Simulation summary

Compound  Method  Remark  Hopping rate per path in the easiest direction at 25 °C [s⁻¹]  Hopping rate per path in the easiest direction at 100 °C [s⁻¹]  Hopping rate per path in the easiest direction at 250 °C [s⁻¹]  Hopping rate per path in the easiest direction at 400 °C [s⁻¹]
Ta/Cu(100) (single adatom, 1.5% biaxial tensile strain)  transition-state theory on r2SCAN+rVV10  not checked against measurements; functionals disagree on its spin  1.4  410  250000  8.9e+06